## Zr in P63/mmc, hexagonal, cleavage along the (10-11) plane, split where the atomic layer spacing is 2.06 Å
DFT (r2SCAN) results
remark: not checked against measurements; r2SCAN probably overstates the clean faces' magnetism
relaxed work of separation (both faces together, in the 1×1 cell): 3.41 J/m²
rigid work of separation (both faces together, unrelaxed): 3.52 J/m²
peak traction (in rigid separation): 15.1 GPa
opening at the peak traction: 0.99 Å
rigid work of separation per broken bond: 0.60 eV

## substitutional Sb on the Ti site 1.3 Å below the Si-terminated C49-TiSi2(021) surface, lattice parameters a < c < b, relaxed Sb sits off-site
RPBE on rescaled rev-vdW-DF2 geometries results
remark: the same calculation in rev-vdW-DF2 missed its lab check on pure metals; the real surface would probably be partly covered by its own adatoms; reference state: metastable, as a structure with a displaced host atom lies over 1 eV lower
segregation energy (from the like site 4.5 Å deep, negative if this site is favored): -3.26 eV

## β-Si3N4(0001) termination carrying 6.0 NH2 + 6.0 NH per nm², Si atom (in H5N2Si; bonded to 2 H and N, and to N of the surface) of the adsorbed product of the step N-SiH2Cl* + N2H4 → N-SiH2(NHNH2)* + HCl (earlier: SiH2Cl2 binds at N-H and loses Cl as HCl), θ = 0.67 nm⁻²
PBEsol ΔSCF on r2SCAN+rVV10 geometries results
remark: its lab check passed, but had no case like this; the product may have lower forms
core-level Si 2p3/2 binding energy (from the vacuum level of the adsorbate-free surface, calibrated to one measured line): 105.13 eV
core-level Si 2p3/2 binding-energy shift (relative to the substrate's own line): 0.58 eV

## α-quartz SiO2(10-10) with 7.6 vicinal silanols per nm², after replacing 5.3 OH per nm² by Cl, removal of one surface atom as SiCl4(g), 1.31 nm² cell
r2SCAN+rVV10 results
remark: not checked against measurements; an upper bound
removal energy (at the easiest site found, with any ligands taken from the surface): 7.22 eV

## non-crystalline Na2Si2O5, reaction Si-O + HF → Si-F + H-O of one molecule with one Si-O bond, one scissile bond (1.57 Å, chosen for a low TS), attacked Si center bound to 4 O, leaving-group O to 1 Si and 3 Na at 94°, 99° and 127° to the scissile bond
r2SCAN on r2SCAN+rVV10 geometries results
remark: barely checked against measurements; a learned potential made the glass; other bonds change too; probably about 0.2 eV too low, to judge by coupled cluster on molecules; the search is unsure in glasses with a metal; the attacked bond doesn't fully break; a higher saddle may lie on the way
transition-state energy (relative to the free gas and the empty glass): -0.62 eV

## (001) facet of SnF4, reaction SnH* + F* + H2(g) → SnH2* + HF(g) at a top Sn atom (originally bonded to 6 F), surface unit cell of 1.65 nm²
ωB97M-V//r2SCAN+rVV10 results
remark: not checked against measurements; a state may be metastable
reaction energy of the ligand's uptake: 0.38 eV

## monoclinic ZrO2 in P21/c, Sr on Zr's site next to Ta on Zr's site, charge 0, spin 1/2, about C1 symmetry, nucleus: Zr with 7 O at 2.04 to 2.31 Å, 3.91 Å from the atom with the most spin
hybrid DFT (HSE06) results
remark: this charge is never the stable one; the isotropic part is numerically unsure by about 3 MHz; the isotropic part lacks core polarization
isotropic ⁹¹Zr hyperfine coupling a: -7.25 MHz

## aqueous oxidation of the Si-Si bond of SiF3-SiH3 (a silicon cluster model) by peracetic acid with HF, 3 extra waters included explicitly, relative to the preassociated etchant at 1 M, multistep oxidation path
ωB97M-V/C-PCM//B3LYP-D4 results
remark: this method missed its lab check
Gibbs energy barrier at 25 °C (largest rise from the reactants or any minimum reached first): 60.1 kJ/mol
log10 of the Eyring rate per bond in s⁻¹ (25 °C, 1 mol/L of preassociated etchant): 2.3

## rock salt AlN with C on 2.08% of the anion sites and O on 2.08% of the anion sites, stress-free, Al48CN46O cell
r2SCAN+rVV10 results
remark: this method missed its lab check
energy relative to the wurtzite phase: 296.6 meV per formula unit

## tetragonal (P42/nmc) HfO2 with Mg on 3.12% of the cation sites, compensating vacancies on 1.56% of the O sites and uncompensated vacancies on 3.12% of the O sites, stress-free, one quasi-random Hf31MgO61 cell
DFT (r2SCAN) results
remark: not checked against measurements; the tetragonal cell is distorted, and is tetragonal only on average; the atoms moved further after the cell was relaxed, which leaves some stress
shortest edge of the pseudocubic cell: 5.057 Å
middle edge of the pseudocubic cell: 5.064 Å
longest edge of the pseudocubic cell: 5.170 Å

## bare (10-10) surface of AlN, etch step SF6(g) → 3 F (each on 1 Al) + SF3 (on 1 N) (SF6 breaking its S-F bond), 0.93 nm² supercell
HSE06-D3(BJ)//r2SCAN+rVV10 results
remark: not checked against measurements
adsorption energy before reaction (negative if bound): -0.37 eV
reaction energy (from the separated reactants to the product): -5.46 eV

## H/NiAl(110) (Al/Ni termination, O precoverage 6.4 nm⁻²), 0.94 nm² surface supercell
rev-vdW-DF2 results
remark: the search may have missed a lower arrangement of the layer
shortest bond from adsorbate H to surface Ni: 1.70 Å
shortest bond from adsorbate H to surface Al: 2.03 Å